Calculated properties

* HgZnTe2 (mercury zinc telluride) (space group I-42d), temperature: 900, phases: crystal: r²SCAN AIMD crystal volume at 900 K 32.86 Å^3/atom